formula  space group  method  ΔH_f [eV per atom]
Sr6Ti3MoO14  Pmm2  r2SCAN+U  -3.2
Ag2VF6  P4_2/mnm  r2SCAN+U  -2.2
Mg2ZnO3  Cmc2_1  r2SCAN  -2.5
RbNiBr3  P63/mmc  r2SCAN+U+rVV10  -1.2
Sc2V2O7  Fd-3m  r2SCAN+U  -3.1
PtGaO4  I4_1md  r2SCAN  -1.1
Ba2FeRuO6  Fm-3m  r2SCAN+U  -2.3
Sc5Sb4S  I4/mmm  r2SCAN  -1.3